At the r2SCAN+rVV10 level, AgGaSn (F-43m, no. 216) (spin-paired calculation) shows a density of 7.49 g/cm³, a cohesive energy of 3.10 eV/atom and a states at Fermi level of 0.289 per eV per atom.
According to r2SCAN meta-GGA, CoMnS2 (P3m1, no. 156) has a density of 3.77 g/cm³ and a cohesive energy of 4.25 eV/atom.
At the r2SCAN+U+rVV10 level, K4Mg2OsTaO6F6 (I4/mmm, no. 139) shows a density of 5.28 g/cm³ and an energy above competing phases of 7 meV/atom.
According to r2SCAN+rVV10, Ag3F8 (P21/c, no. 14) has a density of 5.54 g/cm³, an energy above competing phases of -11 meV/atom and a cohesive energy of 2.73 eV/atom.
As measured, NbO (Pm-3m) has a cohesive energy of 7.3 eV per atom (heat of atomization of crystalline solid). As measured, NbO (cubic, Pm-3m) has a density of 7.3 g/cm³ (theoretical density). At the r2SCAN meta-GGA level, NbO (niobium(II) oxide) (P4/m, no. 83) shows a density of 6.58 g/cm³, an energy above competing phases of 272 meV/atom, a cohesive energy of 6.58 eV/atom and a states at Fermi level of 0.37 per eV per atom.
According to r2SCAN meta-GGA, SrSnO2 (Pbca, no. 61) has a density of 5.33 g/cm³, an energy above competing phases of 35 meV/atom and a cohesive energy of 4.96 eV/atom.
According to r2SCAN meta-GGA, AgGa2ZrO6 (Pc, no. 7) has a density of 6.32 g/cm³, an energy above competing phases of 81 meV/atom, a cohesive energy of 5.26 eV/atom and a states at Fermi level of 0.11 per eV per atom.
According to r2SCAN meta-GGA, TiW3Si2 (C2/c) has a density of 12.49 g/cm³, an energy above competing phases of 26 meV/atom, a cohesive energy of 6.67 eV/atom and a states at Fermi level of 0.59 per eV per atom.
At the r2SCAN meta-GGA level, Pd6SiB (Pmc21, no. 26) shows a density of 10.32 g/cm³, a cohesive energy of 4.83 eV/atom and a states at Fermi level of 0.406 per eV per atom.
According to r2SCAN meta-GGA, Mn6Ru2C (I4/mmm, no. 139) has a density of 7.68 g/cm³, an energy above competing phases of -31 meV/atom, a cohesive energy of 4.56 eV/atom and a states at Fermi level of 0.35 per eV per atom.
According to r2SCAN meta-GGA, Cr6C (Cmcm) has a density of 7.35 g/cm³ and a cohesive energy of 3.86 eV/atom.
At the r2SCAN meta-GGA level, Ca2Nb3W3O18 (P-3m1, no. 164) shows a density of 5.71 g/cm³, an energy above competing phases of 191 meV/atom, a cohesive energy of 6.40 eV/atom and a states at Fermi level of 0.24 per eV per atom.